DFT results

Compound, Space group, Case, Method, Result
cubic C1 Si7, No. 215, +1.8% shear strain between [110] and [001], PET-OMat-S (machine-learned potential), strain energy Es 1.421 meV per atom; shear stress 1.438 GPa
trigonal Au1 In2, No. 164, -, PBE, density of states within about 0.2 eV of the Fermi energy 0.355 states/eV per atom; mean carrier speed at the Fermi energy 11.25 10⁵ m/s
monoclinic Ni3 Zn4, No. 12, -, MACE-MPA-0 (machine-learned potential), ΔHf 0.0 eV per atom
rhombohedral As1 Cl1 Mg2, No. 160, -, PBE+D3(BJ), Hill-averaged shear modulus GH 8.58 GPa; VRH Young's modulus 23.30 GPa; elastic constant C11 65.12 GPa; elastic constant C12 38.67 GPa; elastic constant C13 16.94 GPa; elastic constant C33 22.08 GPa